Simulation summary

DFT-PBE run on trigonal PbTiCO (#156) (remark: doubtful: it includes the strain energy of another functional's geometry) finished: E_f = -0.48 eV/atom
PBEsol+D3(BJ) run on trigonal LaCeO3 (#156), biaxially strained by +2.4% in the (0001) plane, cell otherwise fixed finished: largest single-site spin moment (m_max) = 0.803 μB
SevenNet-l3i5 (machine-learned potential) run on orthorhombic bismuth antimonate (#65) finished: Voigt–Reuss–Hill shear modulus = 57.92 GPa, VRH Young's modulus = 152.6 GPa
DFT (LDA) run on trigonal VSn2Se6 (#164), applied [11-20]–[0001] shear of +3.38% finished: net magnetic moment μ = 0.13 μB per atom